According to r2SCAN, cubic perovskite GeI₃Rb has a r2SCAN band gap without spin-orbit coupling of 0.39 eV.